formula	symmetry	case	theory	remark	result
AlSi2S	P-3m1	-	r2SCAN+D4	-	D$_{calc}$ 2.26 g/cm3; energy relative to competing phases 25 meV/atom
monoclinic LaBeB$_3$O$_7$	Pc, #7	temperature: 300	r2SCAN	-	lattice contribution to the c-axis thermal conductivity at 300 K from Boltzmann transport theory at the r2SCAN level 9.88 W/(m·K); ratio of lattice thermal conductivity to coefficient of linear thermal expansion at 300 K (r2SCAN) 1.35 MW/m
Ti8NbGa2SbH3	P4/mmm	(001) surface	r2SCAN	-	WF 4.00 eV
rhombohedral Mg$_4$Sb$_2$Te	R$\bar{3}$m, #166	temperature: 300, bands: hse06, carriers: electrons, doping: 19	AMSET without the carriers' screening of phonons (r2SCAN's bands fitted to HSE06's, with spin-orbit coupling)	-	electron mobility at 300 K (AMSET) 99 cm²/Vs; AMSET electron mobility along the second-best axis at 300 K 105 cm²/Vs; Fröhlich scattering fraction for electrons in the impurity-free crystal at 300 K 99 %; Fröhlich scattering rate for electrons in the pristine material at 300 K 75.2 per ps; electron drift mobility μ computed using AMSET at a carrier density of 10¹⁹ cm⁻³ and 300 K 82 cm²/Vs; electrical conductivity at an electron concentration of 10¹⁹ cm⁻³ and 300 K (AMSET) 131 S/cm
monoclinic Lu$_2$MoO$_6$	P2/c, #13	temperature: 300	Boltzmann equation in r2SCAN+U	-	κ$_l$,avg at T = 300 K from r²SCAN+U 4.37 W/(m·K); lowest directional κ$_L$ at 300 K (r2SCAN+U, phonon BTE) 3.68 W/(m·K); lattice thermal conductivity anisotropy κ$_{max}$/κ$_{min}$ at 300 K (r2SCAN+U, BTE) 1.42; mode-averaged phonon linewidth normalized by frequency at 300 K in r2SCAN with a Hubbard U correction 2.2 %; relative contribution of phonon coherences to the lattice thermal conductivity at 300 K (BTE, r2SCAN+U) 11.47 %
rhombohedral Mg$_2$GaNbO$_6$	R3, #146	temperature: 300	r2SCAN	-	lattice contribution to the c-axis thermal conductivity at 300 K from Boltzmann transport theory at the r2SCAN level 4.39 W/(m·K)
orthorhombic Cs$_2$CdGeTe$_4$ (001) surface	Fddd, #70	-	r2SCAN+rVV10	-	surface formation energy 0.12 J m⁻²
hexagonal LuTaP$_2$	P6$_3$/mmc, #194	-	r2SCAN	-	D$_{calc}$ 9.68 g/cm3; energy relative to competing phases 175 meV/atom; cohesive energy E$_c$ 6.00 eV atom⁻¹; density of states at the Fermi level 0.03 per eV per atom
monoclinic Tl$_2$SiTe$_2$Se	P2$_1$/c, #14	-	HSE06	-	calculated band gap 1.04 eV
tetragonal CdGa$_2$SnSb$_4$	I$\bar{4}$, #82	-	r2SCAN+rVV10	-	magnetic moment per atom 0.00 μB/atom
Ga8Sn3Te17	P4	-	HSE06	-	calculated minimum vertical gap between the valence and conduction bands 1.47 eV; bandgap calculated with spin–orbit coupling (SOC) 1.29 eV
orthorhombic ordered BiOI$_{0.75}$Cl$_{0.25}$	Amm2, #38	-	r2SCAN+rVV10	-	D$_{calc}$ 7.75 g/cm3; energy relative to competing phases 12 meV/atom; cohesive energy E$_c$ 3.46 eV atom⁻¹
Cu3MoO6	Pa-3	-	r2SCAN+U	-	bulk elastic modulus 129 GPa
monoclinic Mn$_2$Al$_3$Ge	P2$_1$, #4	-	r2SCAN	-	maximum local moment m$_{max}$ 2.92 Bohr magnetons; magnetisation μ$_{0M}$ 0.00 T; magnitude of the spin polarisation of the Fermi-level density of states 0.00 %; E(lowest non-FM order) − E(FM) -106.4 meV per magnetic atom
monoclinic ordered ZnHf$_{0.5}$Ti$_{0.5}$N$_2$ (032) surface	Pc, #7	-	r2SCAN	may be polar	surface formation energy 1.89 J m⁻²
tetragonal Na$_2$Li$_{10}$Sn$_3$Sb	P4/mmm, #123	-	r2SCAN	-	heat of formation -0.45 eV atom⁻¹